{"formula": "K₃RbGe₂As₄", "sg": "Cm", "case": "-2% uniaxial strain along [100]", "xc": "r2SCAN", "remark": "doubtful", "relative permittivity εr (electronic contribution, averaged over directions)": 6.061, "zero-frequency electronic refractive index (directional average)": 2.462}
{"formula": "GeSn₂C₃", "sg": "P3m1", "xc": "PBEsol", "remark": "doubtful", "relative permittivity εr (electronic contribution, averaged over directions)": 9.453, "zero-frequency electronic refractive index (directional average)": 3.075}
{"formula": "CsRb₂KH₄", "sg": "Cmmm", "xc": "PBEsol", "relative permittivity εr (electronic contribution, averaged over directions)": 3.049, "zero-frequency electronic refractive index (directional average)": 1.746}
{"formula": "CaMgZnWO₆", "sg": "R3", "xc": "PBEsol", "relative permittivity εr (electronic contribution, averaged over directions)": 4.720, "zero-frequency electronic refractive index (directional average)": 2.172, "ne − no": 0.054}